First-principles data

niobium(IV) carbide (NbC) [Fm-3m], substitutional cadmium impurity at the carbon site, chemical-potential range limited by precipitation of the pure elements or by vacancies forming spontaneously, without other compounds as competing phases / optB86b-vdW on r2SCAN geometries (remark: not checked against measurements) / defect formation energy of dissolved Cd, Nb-rich chemical potentials, bulk Cd reference 5.81 eV / defect formation energy of dissolved Cd, C-rich chemical potentials, bulk Cd reference 5.93 eV
niobium diboride (NbB<sub>2</sub>) [P6/mmm], substitutional calcium impurity at the niobium site / RPBE on r2SCAN geometries (remark: not checked against measurements) / solution energy of Ca relative to bulk Ca and bulk Nb 1.20 eV
RhSi [Pnma], Cu on Rh's site / PBEsol on r2SCAN geometries (remark: not checked against measurements) / solution energy of Cu relative to bulk Cu and bulk Rh 1.64 eV
tantalum mononitride (TaN) [P-62m], tungsten at an interstitial site / r²SCAN (remark: not checked against measurements; may not be converged with the cell's size) / solution energy of W relative to bulk W 10.50 eV
trimolybdenum silicide (Mo<sub>3</sub>Si) [Pm-3n], substitutional palladium impurity at the molybdenum site / PBEsol on r2SCAN geometries (remark: not checked against measurements) / solution energy of Pd relative to bulk Pd and bulk Mo 1.41 eV
titanium silicocarbide (Ti<sub>3</sub>SiC<sub>2</sub>) [P6<sub>3</sub>/mmc], beryllium at an interstitial site / optB86b-vdW on r2SCAN geometries (remark: not checked against measurements) / solution energy of Be relative to bulk Be 0.43 eV
MoC [P-6m2], interstitial Rh / RPBE on r2SCAN geometries (remark: not checked against measurements; it pushes an atom of C off its site) / solution energy of Rh relative to bulk Rh 8.67 eV
an extra Co atom in amorphous AlN, charge +3, Fermi level at mid-gap, mean over cells' lowest sites / PBEsol on r2SCAN geometries (remark: not checked against measurements; a learned potential made the glass; an electronic state is unsure; charge or spin leaves the guest in some cells) / E<sub>sol</sub> (ref. bulk Co) 4.00 eV / solution energy relative to an isolated Co atom -1.82 eV